Cd2HgZn3S6 in P3m1; HSE; lattice constant a 3.991 Å; unit cell dimension c 19.75 Å; volumetric mass density 4.960 g cm⁻³; mean NN distance 2.409 Å
MnFeS2 in P-4m2; rVV10+SOC; total magnetic moment per atom 0.32 μ_B/atom
Au2Al3 in P-3m1; PET-MAD-S 1.6 (machine-learned potential); elastic stiffness c44 26.04 GPa; νH 0.363; longitudinal sound speed in the polycrystalline material 3.891 km/s; vt (polycrystal) 1.805 km/s; Debye temperature ΘD from the average sound velocity 232.5 K
NaMg2AlS4 in I-42m; GGA-PBEsol (remark: doubtful); reciprocal of the direction-averaged inverse hole effective mass 1.745 m_0
Sr2Ni3AuZn4 in Amm2; AM05; theoretical band gap 0.00 eV
Ni3Ag2Bi in P-6m2, on the lattice of Ni3In2Bi; r²SCAN; theoretical band gap 0.00 eV
VNi2Ag in P4/mmm; MACE-MPA-0 (machine-learned potential); average volume per atom 13.3 Å3/atom
Hf2InB2 in Cmmm; GGA-PBEsol; longitudinal sound speed in the polycrystalline material 4.581 km/s; vt (polycrystal) 2.737 km/s; Debye temperature ΘD from the average sound velocity 370.2 K
Mg4CuGa in I422, +3% biaxial strain in the (100) plane; HSE; theoretical band gap 0.00 eV
Ti6Al3C2N in Cm, -1.2% biaxial strain in the (010) plane; r²SCAN; average volume per atom 13.3 Å3/atom
lithium tetraselenophosphate (Li3PSe4) in P-43m; LAK; reciprocal of the direction-averaged inverse hole effective mass 1.774 m_0
SrCu4P2 in R-3m; r²SCAN; lattice constant a 4.033 Å; unit cell dimension c 23.30 Å; volumetric mass density 6.128 g cm⁻³; mean NN distance 2.449 Å
GaAl3N2P2 in Cmm2; HSE (remark: without LO-TO splitting); top zone-centre optical mode 556 cm^-1
Sr3Ca3SnS8 in R-3m, -1.5% uniaxial strain along [11-20]; GGA-PBEsol; softest optical mode frequency at q = 0 (negative if unstable) 69.66 cm^-1
hexagonal BaBr2 in P-62m, +3% uniaxial strain along [1-100], other dimensions held; DFT-LDA; strain energy 4.630 meV per atom; uniaxial stress (+ tensile, − compressive) 1.561 GPa
Ga5P2Sb3 in R3m; PET-MAD-S 1.6 (machine-learned potential); average volume per atom 25.3 Å3/atom